- reaction N2H4* → 2 NH2* on Ir(111) precovered with 1.9 (MeCp) per nm², supercell area of 1.61 nm²: harmonic transition-state theory on r²SCAN+rVV10//rev-vdW-DF2 (remark: the same calculation in rev-vdW-DF2 missed its lab check on clean surfaces' barriers) log₁₀ of the forward rate constant k$_f$ (s⁻¹) at 200 °C 9.0, log₁₀ of the forward rate constant k$_f$ (s⁻¹) at 300 °C 9.5, log₁₀ of the forward rate constant k$_f$ (s⁻¹) at 400 °C 9.9, lg(k$_{rev}$/s⁻¹) at 300 °C, site-normalised, unit coverages 0.0
- C54 titanium disilicide, (001)-oriented top face, current direction [110], single-crystalline, specularity p = 0, setting with a < b < c: r²SCAN + a Boltzmann size-effect model (remark: not checked against measurements; its bulk resistivity comes from a calculation that missed its lab check) electrical resistivity as a 5 nm thin film at 295 K 17.6 uOhm cm, electrical resistivity as a 10 nm thin film at 295 K 14.4 uOhm cm, electrical resistivity as a 20 nm thin film at 295 K 12.7 uOhm cm
- IGZO (InGaZnO$_4$) (P2/m, no. 10), Zn-site Li (Li$_\text{Zn}$), Ga and Zn ordered in rows, charge 0, spin 1/2, about C1 symmetry, nucleus: O with 2 Ga at 1.86 to 2.12 Å and 2 Zn at 2.03 to 2.04 Å, 2.64 Å from the atom with the most spin: DFT-HSE06 Fermi contact hyperfine coupling a$_{iso}$ of ¹⁷O -5.70 MHz, ¹⁷O dipolar hyperfine coupling T (A∥ = a$_{iso}$ + 2T) -9.71 MHz, ¹⁷O quadrupole coupling constant -2.72 MHz, electric field gradient asymmetry parameter 0.41, spin-up minus spin-down electron count in the atom's Voronoi cell 0.051 electrons, l = 0 projected spin population in the atom's PAW sphere 0.001 electrons
- Fd-3m Ge with [N_Ge] = 1.4×10²¹ cm⁻³ (3.12% of lattice sites), periodic neutral impurities, r2SCAN lattice of the undoped host, spin-orbit coupling neglected, conduction band minimum taken at the L point: DFT-r2SCAN (remark: not checked against measurements) conduction valley offset ΔE$_Γ$ from the band edge (undoped host) -0.061 eV, E$_c$(0.81 ΓX) − E$_{CBM}$ in the undoped host 0.346 eV
- corundum (aluminum oxide), Al-site Ge (Ge$_\text{Al}$), charge 0, spin 1/2, about C3 symmetry, nucleus: Al with 6 O at 1.84 to 1.99 Å, 3.46 Å from the atom with the most spin, mean of 3 alike: PBEsol on HSE06 geometries (remark: this charge is never the stable one; the isotropic part lacks core polarization) ²⁷Al isotropic hyperfine coupling constant 5.06 MHz, ²⁷Al anisotropic hyperfine constant b (A∥ = a + 2b) 0.73 MHz
- a single W adatom on W(110): RPBE (remark: the same calculation in r2SCAN+rVV10 missed its lab check on barriers) activation energy for adatom hopping along the easiest direction 0.920 eV
- Cl/Ge(100)-(2×1) with Cl-Ge-Ge-Cl dimers, etch step (*Ge)2(*GeCl)GeCl + Br2(g) → (*Ge)2GeBrCl + *GeBrCl (Br2 breaking the Ge-Ge dimer bond), cell area 1.28 nm²: HSE06-D3(BJ)//r²SCAN+rVV10 with a ωB97M-V cluster correction (remark: not checked against measurements) initial-state adsorption energy E$_{ad}$ (negative for binding) -0.22 eV, product energy minus the sum of the isolated reactant energies -0.91 eV
- gas-phase dissociative ionization e⁻ + PCl2(SMe) → PCl2⁺ + SMe + 2 e⁻: r²SCAN-D4//ωB97X-D3(BJ) (remark: not checked against measurements) reaction threshold energy from thermochemistry at 0 K 11.23 eV
- Si atom adsorbed on the Si termination of MnP-type NiSi(011), most stable bulk-truncated termination: RPBE (remark: not checked against measurements) 300 °C effective formation energy referred to the bulk crystal at stoichiometry 0.21 eV
- gas-phase reaction Li(OiPr) → Li(OH) + propene: PBE0-D3(BJ) absolute wavenumber of the transition state's imaginary normal mode 1262 1/cm, interatomic distance between carbon and hydrogen in the transition state, for the bond that breaks 1.601 Å, interatomic distance between oxygen and carbon in the transition state, for the bond that breaks 1.497 Å, d(O-H) of the forming bond in the transition state 1.120 Å
- the Σ3 (55-4)/(-1-18)[1-10] asymmetric tilt grain boundary in bcc Nb: PBEsol + Landauer transport (remark: the same calculation in r2SCAN missed its lab check) RA product 0.465 fΩ m², average electron reflection coefficient, incident from the (55$\bar{4}$) grain 46.5 %, average electron reflection coefficient, incident from the ($\bar{1}$$\bar{1}$8) grain 47.9 %, Landauer conductance per unit area 1.014 ×10¹⁵ S/m²
- amorphous HfO$_2$ surface bearing 6.7 OH groups per nm², reaction O-H* + Hf(MeCp)2Me(OMe) → O-Hf(MeCp)2(OMe)* + CH4 (Hf(MeCp)2Me(OMe) = methoxo(methyl)bis(methylcyclopentadienyl)hafnium) at a full inhibitor layer of butanethiol (bound by BuSH + OH* → C4H9S* + H2O; 3.3 per nm²), surface cell area 1.19 nm²: rev-vdW-DF2//r²SCAN+rVV10 (remark: not checked against measurements; a surface atom is drawn up, over an unknown barrier; one patch of a glass that a learned potential made) reaction energy from the separated reactants to the adsorbed products -0.43 eV